Crystal  System  Functional  Remark  ΔEB(O 1s, initial state) with respect to the pristine-film O average [eV]  ΔEB(O 1s, initial state) with respect to the same site in the defect-free cell [eV]
amorphous phase of In-Ga-Zn-O with 3:2:1 cation stoichiometry  O atom (of a hydroxyl; neighbours Ga at 2.04 Å (which has 5 O), In at 2.19 Å (6 O), In at 2.27 Å (4 O); H at 0.983 Å; 0.98 Å from the defect) at interstitial H (charge -1; as a hydroxyl; nearest metals Ga at 2.5 Å, Ga at 2.6 Å, Ga at 2.6 Å, In at 2.8 Å and In at 2.8 Å)  r²SCAN  not checked against measurements; a learned potential made the glass; it may ionize in a larger cell; metals trap two of the electrons, and in HSE06 such forms are almost never as stable as charge +1; includes a lasting rearrangement of the glass; without the cell's charged background, about 0.2 eV higher per unit of positive charge; with the core hole its sign may differ  1.20  1.28
amorphous InZnO_x (In/Zn = 1/3)  O atom (bonded to 1 In and 3 Zn; 3.82 Å from the defect) at interstitial H (charge -1; as a hydroxyl; nearest metals Zn at 2.4 Å, Zn at 2.4 Å, Zn at 2.7 Å, Zn at 2.8 Å and Zn at 2.9 Å)  r²SCAN  not checked against measurements; a learned potential made the glass; it may ionize in a larger cell; metals trap two of the electrons, and in HSE06 such forms are almost never as stable as charge +1; includes a lasting rearrangement of the glass; without the cell's charged background, about 0.2 eV higher per unit of positive charge; with the core hole its sign may differ  0.08  -0.17
amorphous GaZnO_x (Ga/Zn = 1/2)  O atom (bonded to 1 Ga and 3 Zn; 2.68 Å from the defect) at an O vacancy holding one H (charge +1; as H on metal; the missing O was bonded to 3 Ga; nearest metals Ga at 1.8 Å, Ga at 1.9 Å, Ga at 2.5 Å, Zn at 3.4 Å and Zn at 3.6 Å)  r²SCAN  not checked against measurements; a learned potential made the glass; includes a lasting rearrangement of the glass; without the cell's charged background, about 0.2 eV higher per unit of positive charge; with the core hole its sign may differ  0.52  -0.12
amorphous GaZnO_x (Ga/Zn = 5/1)  O atom (bonded to 1 Ga and 2 Zn; 3.57 Å from the defect) at an O vacancy (charge +2; the missing O was bonded to 2 Ga and 1 Zn; nearest metals Ga at 2.0 Å, Ga at 2.1 Å, Zn at 2.5 Å, Ga at 3.6 Å and Zn at 3.7 Å)  r²SCAN  not checked against measurements; a learned potential made the glass; without the cell's charged background, about 0.2 eV higher per unit of positive charge; with the core hole its sign may differ  -0.29  0.10